DFT results

With DD-RSH-CAM, we obtain for a substitutional hafnium impurity in diamond-cubic germanium (Fd-3m, No. 227) a nearest-neighbour distance dNN of Hf (neighbour: Ge), charge 0 of 2.64 Å, a displacement of Hf from the lattice site in charge state 0 of 2.09 Å, a nearest-neighbour distance dNN of Hf (neighbour: Ge), charge -1 of 2.64 Å and a displacement of Hf from the lattice site in charge state -1 of 2.18 Å.